DFT results

## bare amorphous HfO2, etch step *OH + *OH → *O + H2O(g) (H2O forming from OH and a neighbouring OH; once the site has reacted with 2 HF), 1.19 nm² cell
RPBE//r2SCAN+rVV10 results
remark: not checked against measurements; one patch of a glass that a learned potential made; other bonds change too; the initial surface may have a lower form
reaction energy (to the separated products, at the best site found): 0.46 eV

## splitting of surface-bound MoO2(acac) into MoO2* and acac* at Mo(321), acac: acetylacetonate
RPBE//rev-vdW-DF2 results
remark: this method puts whole depositions too far uphill
reaction energy (each species adsorbed separately): -1.07 eV

## reaction RhO(Cp)* → RhO* + (Cp)* on Rh(211)
r2SCAN+rVV10//rev-vdW-DF2 results
remark: this method puts whole depositions too far uphill; a bond is so stretched that an adsorbate may be little more than its pieces; the slab's lower magnetic state isn't used
reaction energy (each species adsorbed separately): -0.03 eV

## reaction CH2CHC(C)O* + O* → CHCHC(C)O* + OH* on the Ru(10-15) surface
RPBE//rev-vdW-DF2 results
remark: not checked against measurements
reaction energy (each species adsorbed separately): 0.68 eV

## the reaction CH2C* → CHC* + H* on Ir(211)
rev-vdW-DF2 results
remark: not checked against measurements
reaction energy (each species adsorbed separately): -0.62 eV

## surface reaction Al(CH3CH(CH2)CH3)I2(ads) → Al(CH3CH(CH2)CH3)I(ads) + I(ads) on Al3Sc(111) with Al/Sc termination
rev-vdW-DF2 results
remark: this method puts whole depositions too far uphill
reaction energy (each species adsorbed separately): -0.13 eV

## Ir(C2H4)2* → Ir(C2H4)* + C2H4* reaction on silicon-terminated IrSi(011) (axes b < a < c)
r2SCAN+rVV10//rev-vdW-DF2 results
remark: this method puts whole depositions too far uphill
reaction energy (each species adsorbed separately): 0.13 eV

## Si(100)-(2×1) slab fully H-capped at the dimers, one H per dimer atom, etch step (*Si)2(*SiH)SiH + F2(g) → (*Si)2SiHF + *SiHF (F2 breaking the Si-Si dimer bond), 1.18 nm² cell
rev-vdW-DF2//r2SCAN+rVV10 results
remark: not checked against measurements
reaction energy (from the separated reactants to the product): -7.50 eV
reaction energy (from the separated reactants to the product, at the best site found): -7.57 eV

## H atom transfer from adsorbed SiHF3 to the Si-terminated C54-TiSi2(111) surface, leaving SiF3*
rev-vdW-DF2 results
remark: not checked against measurements; a pose with a barely broken bond is lower
reaction energy (each species adsorbed separately): -0.52 eV

## surface reaction W(CH3)_ads → W(CH2)_ads + H_ads on single-crystal W(110)
r2SCAN+rVV10//rev-vdW-DF2 results
remark: this method puts whole depositions too far uphill
reaction energy (each species adsorbed separately): -0.53 eV

## amorphous SiO2 with 4.1×10¹⁴ OH/cm², reaction MoOF4 → MoOF3* + F* at a full inhibitor layer of bis(dimethylamino)dimethylsilane (bound by SiMe2(NMe2)2 + H* → SiC4H12N* + C2H7N; 2.1 per nm²), 1.45 nm² cell
optB88-vdW//r2SCAN+rVV10 results
remark: not checked against measurements; a product has no bond to the surface, and might desorb; one patch of a glass that a learned potential made; the slab has a lower form
reaction energy (from the separated reactants to the adsorbed products): -0.78 eV

## β-Si3N4(0001) with 6.0 NH2 and 6.0 NH per nm², etch step (*N)2(*NH)Si(NH2) + HI(g) → (*N)2(*NH)SiI + NH3(g) (HI replacing NH2), 1.50 nm² cell
ωB97M-V//r2SCAN+rVV10 with a CCSD(T) cluster correction results
remark: not checked against measurements
reaction energy (from the separated reactants to the separated products): -0.30 eV
reaction energy (from the separated reactants to the adsorbed products, before desorption): -0.58 eV
desorption energy of the gaseous product: 0.28 eV

## the reaction CH3CH(CH3)NCHCHN* → CH3CH(CH3)NCHCH* + N* on Ni/Si-terminated NiSi(111)
optB88-vdW//rev-vdW-DF2 results
remark: not checked against measurements
reaction energy (each species adsorbed separately): -0.69 eV

## reaction RhCl3* + Si* → RhCl2* + SiCl* on Si-terminated MnP-type RhSi(011) (axes b < a < c)
r2SCAN+rVV10//rev-vdW-DF2 results
remark: this method puts whole depositions too far uphill
reaction energy (each species adsorbed separately): -0.53 eV

## dissociation step *CH3CH(CH3)NC(CH3)NC(CH3)2O → *CH3CH(CH3)NC(CH3)N + *CH3C(CH3)O on the (111) facet of Cu
RPBE//rev-vdW-DF2 results
remark: not checked against measurements
reaction energy (each species adsorbed separately): -0.33 eV

## SiCl3CH3* → CH3* + SiCl3* on Ni-terminated δ-Ni2Si(100) (lattice parameters b < a < c)
r2SCAN+rVV10//rev-vdW-DF2 results
remark: not checked against measurements
reaction energy (each species adsorbed separately): -0.29 eV